Simulation summary

| Crystal | Symmetry | Method | Remark | net spin moment [μB per atom] |
|---|---|---|---|---|
| TlCrTe2 | Fd-3m | r2SCAN+rVV10 | - | 0.78 |
| (CH3Cl)2(Cl2) | P-1 | rev-vdW-DF2 | - | 0.00 |
| CaTiSi2Se6 | R3 | r²SCAN | - | 0.00 |
| Y2ZnRuO6 | P212121 | r²SCAN | the magnetic order is undecided | 0.10 |